First-principles data

[BEEF-vdW on rev-vdW-DF2 geometries] bare (100)-oriented copper surface, ordered monolayer of the sulfonic acid C12H26O3S (R-SO3H → RSO3* + ½ H2, R = dodecyl), 1-molecule cell, 3.94 molecules/nm² (remark: this kind of calculation missed its lab check; such changes were mostly too negative): work function shift ΔΦ on coating = -1.77 eV
[rev-vdW-DF2] bare (0001) surface of α-Al₂O₃, ordered monolayer of the carboxylic acid C5H10O2 (R-COOH → RCOO* + H*, R = butyl, H* on a surface anion), 2-molecule cell, 3.41 molecules/nm² (remark: this kind of calculation missed its lab check; such changes were mostly too negative; a surface atom has sunk, which raises the work function, and another form may be as low): work function shift relative to the uncoated surface, from the vacuum potential step in the absence of band bending = 0.52 eV
[BEEF-vdW on rev-vdW-DF2 geometries] clean monoclinic HfO₂(1̄11), ordered monolayer of the sulfonic acid C6H6O3S (R-SO3H → RSO3* + H*, R = phenyl, H* on a surface anion), 2-molecule cell, 4.58 molecules/nm² (remark: this kind of calculation missed its lab check; such changes were mostly too negative): work function shift relative to the uncoated surface, from the vacuum potential step in the absence of band bending = -1.51 eV
[optB88-vdW on rev-vdW-DF2 geometries] bare wurtzite ZnO(10-10), ordered monolayer of the thiol C4H10S (R-SH → RS* + H*, R = butyl, H* on a surface anion), 1-molecule cell, 2.98 molecules/nm² (remark: this kind of calculation missed its lab check; such changes were mostly too negative): work function shift relative to the uncoated surface, from the vacuum potential step in the absence of band bending = -1.51 eV
[optB88-vdW on rev-vdW-DF2 geometries] bare Cu2O(111), ordered monolayer of the carboxylic acid C9H18O2 (R-COOH → RCOO* + H*, R = octyl, H* on a surface anion), 3.23 molecules per nm², 1 per cell (remark: this kind of calculation missed its lab check; such changes were mostly too negative; a non-stoichiometric surface may be more stable; protons moved, so the layer isn't quite the equation's product; includes a rearrangement of the surface): work function shift relative to the uncoated surface, from the vacuum potential step in the absence of band bending = -1.41 eV
[rev-vdW-DF2] clean monoclinic WO₃(001), ordered monolayer of the amine C6H7N (R-NH2 → RNH2*, R = phenyl), 1-molecule cell, 1.84 molecules/nm² (remark: this kind of calculation missed its lab check; such changes were mostly too negative): work function shift relative to the uncoated surface, from the vacuum potential step in the absence of band bending = -1.06 eV
[r2SCAN+rVV10 on rev-vdW-DF2 geometries] bare (110)-oriented molybdenum surface, ordered monolayer of the amine C10H6F17N (R-NH2 → RNH2*, R = 1H,1H,2H,2H-perfluorodecyl), 1-molecule cell, 3.58 molecules/nm² (remark: this kind of calculation missed its lab check; such changes were mostly too negative): work function shift ΔΦ on coating = -1.26 eV
[rev-vdW-DF2] pristine TiN(100), ordered monolayer of the phosphonic acid C4H11O3P (R-PO(OH)2 → RPO3H* + ½ H2, R = butyl), 2-molecule cell, 4.48 molecules/nm² (remark: this kind of calculation missed its lab check; such changes were mostly too negative): work function shift ΔΦ on coating = 0.37 eV
[rev-vdW-DF2] H/Si(100)-(2×1) (1 H on each dimer atom), ordered monolayer of the alkene C8H8 (Si-H* + R-CH=CH2 → Si-CH2CH2R*, R = phenyl), 2-molecule cell, 3.38 molecules/nm² (remark: this kind of calculation missed its lab check; such changes were mostly too negative): work function shift relative to the uncoated surface, from the vacuum potential step in the absence of band bending = -0.48 eV
[rev-vdW-DF2] bare (0001)-oriented cobalt surface, ordered monolayer of the thiol C8H18S (R-SH → RS* + ½ H2, R = octyl), 1-molecule cell, 4.76 molecules/nm² (remark: this kind of calculation missed its lab check; such changes were mostly too negative): work function shift ΔΦ on coating = -1.89 eV
[optB88-vdW on rev-vdW-DF2 geometries] bare (0001)-oriented ruthenium surface, ordered monolayer of the alcohol C8H18O (R-OH → RO* + ½ H2, R = octyl), 1-molecule cell, 3.97 molecules/nm² (remark: this kind of calculation missed its lab check; such changes were mostly too negative; noisy by about 0.05 eV): work function shift ΔΦ on coating = -1.89 eV
[optB88-vdW on rev-vdW-DF2 geometries] bare anatase TiO2(101), ordered monolayer of the thiol C18H38S (R-SH → RS* + H*, R = octadecyl, H* on a surface anion), 5.17 molecules per nm², 2 per cell (remark: this kind of calculation missed its lab check; such changes were mostly too negative; not every molecule is bonded to the surface; protons moved, so the layer isn't quite the equation's product): work function shift relative to the uncoated surface, from the vacuum potential step in the absence of band bending = -1.42 eV
[rev-vdW-DF2] bare (110)-oriented tungsten surface, ordered monolayer of the carboxylic acid C3H6O2 (R-COOH → RCOO* + ½ H2, R = ethyl), 2-molecule cell, 4.04 molecules/nm² (remark: this kind of calculation missed its lab check; such changes were mostly too negative): work function shift ΔΦ on coating = -1.91 eV